Simulation summary

Task: estimate the r2SCAN on r2SCAN+rVV10 geometries result for a surface Ga atom (bonded to 3 O, and to Cl of the adsorbate; 1.1 Å below the adsorbate-free surface's top heavy atom) beside reacted SiH2Cl2 (split into ClH2Si (on O) and Cl (on Ga)) on amorphous InGaZnO₄ with 6.9 OH groups/nm² (coverage 0.86 per nm²) (remark: one small patch, and a learned potential made the glass; the surface is metastable, as it has a lower form; other products may be lower).
Answer: net Bader charge of the gallium atom in the ground state 1.83 e and q_Bader(Ga) with the core hole (hole charge included) 2.20 e

Task: estimate the DFT-r2SCAN result for a nearest-neighbor v_O–v_O pair in β-gallium oxide (charge +2, on the O site with 3 Ga at 1.84 to 1.94 Å) (remark: the vacancy's electrons may be shared out unevenly).
Answer: Bader atomic charge at a single Ga site (distance to defect centre: 1.3 Å) 1.06 e, Bader atomic charge at a single Ga site (distance to defect centre: 2.2 Å) 1.54 e, ⟨q_Bader⟩ over 2 O atoms at 2.4 Å from the defect centre -1.29 e, Bader atomic charge at a single Ga site (distance to defect centre: 2.6 Å) 1.94 e, Bader atomic charge at a single O site (distance to defect centre: 3.0 Å) -1.28 e and Bader atomic charge at a single O site (distance to defect centre: 3.3 Å) -1.29 e

Task: estimate the DFT-r2SCAN result for the Ga_N defect in alpha-gallium nitride (charge -2, atom: Ga with 4 Ga at 2.18 Å, part of the defect).
Answer: net Bader charge on Ga in the ground state -0.58 e and defect-induced change in the Bader charge on gallium -2.19 e